* KSnBi [P63mc]: r²SCAN+rVV10 volume 37.8 Å³ per atom
* C9H14N2O2S [P-1]: r²SCAN+rVV10 volume 8.9 Å³ per atom
* Mo5C2 [C2/c]: DFT (r2SCAN) volume 12.9 Å³ per atom
* hexagonal Y₂Co₁₇: DFT (r2SCAN) volume 12.6 Å³ per atom
* Ba₂NiAsN [P4/mmm]: DFT (r2SCAN) volume 24.1 Å³ per atom
* MgNiPt₂ [P4/mmm]: DFT (r2SCAN) volume 14.1 Å³ per atom
* CaMg₆ [Pnma]: DFT (r2SCAN) volume 25.5 Å³ per atom
* Sr₃LaFe₄O₁₂ [Im3̄m]: r²SCAN+U volume 11.6 Å³ per atom
* SrSnSe₃ [Pnma]: r²SCAN+rVV10 volume 25.8 Å³ per atom
* PbCuInCl6 [P-31c]: r²SCAN+rVV10 volume 25.2 Å³ per atom
* TlBaPb₂Cl₈ [Pmmm]: r²SCAN+rVV10 volume 28.9 Å³ per atom
* LaHfSbO₆ [P3̄1c]: DFT (r2SCAN) volume 14.4 Å³ per atom
* Ba₂SrSnN [P4/mmm]: r²SCAN+rVV10 volume 31.6 Å³ per atom
* Sc₂Ni₆Si [C2/m]: DFT (r2SCAN) volume 12.8 Å³ per atom
* Hf₆CoCu [I4/mmm]: DFT (r2SCAN) volume 19.2 Å³ per atom
* GaBrCl [C2/m]: r²SCAN+rVV10 volume 28.9 Å³ per atom